Computed values

We ran a learned potential, on a structure that the potential relaxed and DFT didn't on AlCo4Tl3Y4 (Pmm2) and found that its volume by a learned potential, on a structure that it relaxed and DFT didn't is 20.18 Å³ per atom, its formation energy by a learned potential, on a structure that it relaxed and DFT didn't is -0.355 eV per atom and its energy above rivals by a learned potential, on a structure that it relaxed and DFT didn't is 70 meV per atom.
When Mg4H2Si2O9 (Imm2) is calculated with a learned potential, on a structure that the potential relaxed and DFT didn't, the volume by a learned potential, on a structure that it relaxed and DFT didn't is 13.55 Å³ per atom, the formation energy by a learned potential, on a structure that it relaxed and DFT didn't is -2.802 eV per atom and the energy above rivals by a learned potential, on a structure that it relaxed and DFT didn't is 72 meV per atom.
When Hf3P2S3 (C2/m) is calculated with a learned potential, on a structure that the potential relaxed and DFT didn't, the volume by a learned potential, on a structure that it relaxed and DFT didn't is 20.41 Å³ per atom, the formation energy by a learned potential, on a structure that it relaxed and DFT didn't is -1.426 eV per atom and the energy above rivals by a learned potential, on a structure that it relaxed and DFT didn't is 159 meV per atom.
We ran a learned potential, on a structure that the potential relaxed and DFT didn't on Li7AsO2 (Amm2) and found that its volume by a learned potential, on a structure that it relaxed and DFT didn't is 11.59 Å³ per atom, its formation energy by a learned potential, on a structure that it relaxed and DFT didn't is -1.526 eV per atom and its energy above rivals by a learned potential, on a structure that it relaxed and DFT didn't is 60 meV per atom.
When AlO2Pt3 (P-3m1) is calculated with a learned potential, on a structure that the potential relaxed and DFT didn't, the volume by a learned potential, on a structure that it relaxed and DFT didn't is 11.94 Å³ per atom, the formation energy by a learned potential, on a structure that it relaxed and DFT didn't is -1.459 eV per atom and the energy above rivals by a learned potential, on a structure that it relaxed and DFT didn't is 71 meV per atom.
We ran a learned potential, on a structure that the potential relaxed and DFT didn't on Li5MgSbTe2 (Imm2) and found that its volume by a learned potential, on a structure that it relaxed and DFT didn't is 23.13 Å³ per atom, its formation energy by a learned potential, on a structure that it relaxed and DFT didn't is -1.011 eV per atom and its energy above rivals by a learned potential, on a structure that it relaxed and DFT didn't is 29 meV per atom.
When La2O6Te (P212121) is calculated with a learned potential, on a structure that the potential relaxed and DFT didn't, the volume by a learned potential, on a structure that it relaxed and DFT didn't is 14.86 Å³ per atom, the formation energy by a learned potential, on a structure that it relaxed and DFT didn't is -2.828 eV per atom and the energy above rivals by a learned potential, on a structure that it relaxed and DFT didn't is -181 meV per atom.
When Ca4P2Te (I-42d) is calculated with a learned potential, on a structure that the potential relaxed and DFT didn't, the volume by a learned potential, on a structure that it relaxed and DFT didn't is 25.39 Å³ per atom, the formation energy by a learned potential, on a structure that it relaxed and DFT didn't is -1.443 eV per atom and the energy above rivals by a learned potential, on a structure that it relaxed and DFT didn't is 4 meV per atom.
We ran a learned potential, on a structure that the potential relaxed and DFT didn't on La4Nb6O19 (I23) and found that its volume by a learned potential, on a structure that it relaxed and DFT didn't is 12.76 Å³ per atom, its formation energy by a learned potential, on a structure that it relaxed and DFT didn't is -3.195 eV per atom and its energy above rivals by a learned potential, on a structure that it relaxed and DFT didn't is 100 meV per atom.
We ran a learned potential, on a structure that the potential relaxed and DFT didn't on LaCoC (P42/mmc) and found that its volume by a learned potential, on a structure that it relaxed and DFT didn't is 17.26 Å³ per atom, its formation energy by a learned potential, on a structure that it relaxed and DFT didn't is -0.190 eV per atom and its energy above rivals by a learned potential, on a structure that it relaxed and DFT didn't is 51 meV per atom.
We ran a learned potential, on a structure that the potential relaxed and DFT didn't on GeInPt2 (Pmn21) and found that its volume by a learned potential, on a structure that it relaxed and DFT didn't is 17.22 Å³ per atom, its formation energy by a learned potential, on a structure that it relaxed and DFT didn't is -0.489 eV per atom and its energy above rivals by a learned potential, on a structure that it relaxed and DFT didn't is 31 meV per atom.
When ClH2Li6Sb (Fm-3m) is calculated with a learned potential, on a structure that the potential relaxed and DFT didn't, the volume by a learned potential, on a structure that it relaxed and DFT didn't is 13.38 Å³ per atom, the formation energy by a learned potential, on a structure that it relaxed and DFT didn't is -0.832 eV per atom and the energy above rivals by a learned potential, on a structure that it relaxed and DFT didn't is 81 meV per atom.
We ran a learned potential, on a structure that the potential relaxed and DFT didn't on InPtRhSb (Pmc21) and found that its volume by a learned potential, on a structure that it relaxed and DFT didn't is 19.16 Å³ per atom, its formation energy by a learned potential, on a structure that it relaxed and DFT didn't is -0.513 eV per atom and its energy above rivals by a learned potential, on a structure that it relaxed and DFT didn't is 39 meV per atom.
When As2B10BeC (Cm) is calculated with a learned potential, on a structure that the potential relaxed and DFT didn't, the volume by a learned potential, on a structure that it relaxed and DFT didn't is 9.26 Å³ per atom, the formation energy by a learned potential, on a structure that it relaxed and DFT didn't is -0.098 eV per atom and the energy above rivals by a learned potential, on a structure that it relaxed and DFT didn't is 117 meV per atom.
When LiBC7 (Pnma) is calculated with a learned potential, on a structure that the potential relaxed and DFT didn't, the volume by a learned potential, on a structure that it relaxed and DFT didn't is 8.80 Å³ per atom, the formation energy by a learned potential, on a structure that it relaxed and DFT didn't is -0.086 eV per atom and the energy above rivals by a learned potential, on a structure that it relaxed and DFT didn't is 71 meV per atom.
When AlB3C3 (Pnma) is calculated with a learned potential, on a structure that the potential relaxed and DFT didn't, the volume by a learned potential, on a structure that it relaxed and DFT didn't is 8.83 Å³ per atom, the formation energy by a learned potential, on a structure that it relaxed and DFT didn't is -0.096 eV per atom and the energy above rivals by a learned potential, on a structure that it relaxed and DFT didn't is 53 meV per atom.